## gaseous Te(tBu)F, name: (tert-butyl)fluorotellurium
binary-encounter-Bethe (BEB) theory on G0W0 levels//ωB97X-D3(BJ) results
remark: not checked against measurements
Maxwellian electron-impact ionization rate coefficient at T_e = 2 eV: 7.5e-16 m³/s
Maxwellian electron-impact ionization rate coefficient at T_e = 3 eV: 4.8e-15 m³/s
Maxwellian electron-impact ionization rate coefficient at T_e = 5 eV: 2.7e-14 m³/s
Maxwellian electron-impact ionization rate coefficient at T_e = 10 eV: 1.3e-13 m³/s

## m-HfO₂(001) between two Ti₃AlC(001) contacts, Hf atom (bonded to 6 O at 2.04 to 2.47 Å and 1 H at 2.05 Å; bonded to the added H; 2.9 Å into the monoclinic HfO2(001) from the electrode's outer plane) at interstitial H (1.8 Å into the monoclinic HfO2(001) from the electrode's outer plane) in a stack
r2SCAN ΔSCF results
remark: atoms' shifts narrowly missed their lab check; one small model of the interface; the stack's own moments are left out; a final state screened by an electron from the metal, up to 1 eV under the poorly screened one; the oxide's binding energies are probably too high
shift in Hf 4f core-electron binding energy (CEBE) on going from HfF₄ gas (vacuum-level zero) to the solid (Fermi-level zero): -8.57 eV

## Ca:HfO₂, tetragonal P42/nmc, 3.12% cation-site substitution with 1.56% compensating and 3.12% additional uncompensated O-site vacancies, cell and ions relaxed to zero stress, single Hf₃₁CaO₆₁ SQS cell
r2SCAN+rVV10 results
remark: not checked against measurements; the tetragonal cell is distorted, and is tetragonal only on average
Hill average of the bulk modulus, K_H: 113 GPa
VRH shear modulus: 40 GPa

## reaction Co(CO)₄* → Co(CO)₃* + CO* on Co/Si-terminated CoSi(100) precovered with 12.8 H per nm², simulation cell of 1.17 nm² in the surface plane
optB88-vdW//rev-vdW-DF2 results
remark: the same calculation in rev-vdW-DF2 missed its lab check on clean surfaces' barriers; further bonds break past the saddle
E_TS − E(gas-phase reactant): -1.03 eV